First-principles data

| compound | space group | system | lab value | method | remark | surface energy γ [J m-2] |
|---|---|---|---|---|---|---|
| BiAs | C2/m, No. 12 | (100) slab, 3.6 Å thick film | - | vdW-DF-cx | doubtful: it includes the strain energy of another functional's geometry | 0.31 |
| ZrS | P4/nmm, No. 129 | (001) slab, 16.1 Å thick film | - | PBEsol | doubtful: it includes the strain energy of another functional's geometry | 0.49 |
| CaF2 | Fm-3m | (111) surface, 15.7 Å film | surface energy 0.45 J/m² ((111) face, 298 K) | PBE | - | 0.37 |
| SbTe2I | Pmma, No. 51 | (001) slab, 17.0 Å thick film | - | PBEsol | - | 0.18 |
| La2NiSnO6 | P21/c, No. 14 | (010) slab, 5.8 Å thick film | - | PBE | - | 0.93 |
| La3YO6 | P3m1, No. 156 | (11-20) slab, 5.8 Å thick film | - | PBEsol | - | 1.17 |
| D019 Fe3Ge | P63/mmc, No. 194 | (0001) slab, 6.2 Å thick film | - | PBEsol | - | 1.90 |
| Pb3GeSn2 | Imm2, No. 44 | (010) slab, 7.0 Å thick film | - | PBEsol | - | 0.50 |